| compound | space group | theory | states at the Fermi level [per eV per atom] |
|---|---|---|---|
| CrGeIr$_{2}$ | I4/mmm | DFT-r2SCAN | 0.28 |
| Pd6AuZn | P4/mmm | DFT-r2SCAN | 1.03 |
| CoHf$_{2}$Sc | Pnma | DFT-r2SCAN | 0.87 |
| Ca$_{7}$Mg$_{3}$ | C2/m | DFT-r2SCAN | 1.15 |
| ZrPt2Al4 | Pnma | DFT-r2SCAN | 0.40 |
| AlBiSe$_{2}$ | C2/c | r²SCAN+rVV10 | 0.11 |
| As$_{2}$Rb$_{3}$Tl$_{3}$ | Cmcm | r²SCAN+rVV10 | 0.25 |
| Cl$_{12}$Cu$_{3}$KNa$_{4}$ | Im$\bar{3}$ | DFT-r2SCAN | 0.73 |
| IrYZn$_{2}$ | Pnma | DFT-r2SCAN | 0.48 |
| AgGa$_{4}$ | Cmcm | DFT-r2SCAN | 0.29 |
| PdSn$_{3}$ | Cmce | DFT-r2SCAN | 0.38 |
| As$_{2}$PSSc$_{4}$ | P2/m | DFT-r2SCAN | 0.23 |
| Cu$_{10}$InLa | Pmmm | DFT-r2SCAN | 0.39 |
| EuIn4 | C2/m | DFT-r2SCAN | 0.37 |
| CaGa$_{2}$Si$_{2}$ | P$\bar{3}$m1 | DFT-r2SCAN | 0.15 |
| AgAl$_{2}$LaZn | I$\bar{4}$m2 | DFT-r2SCAN | 0.37 |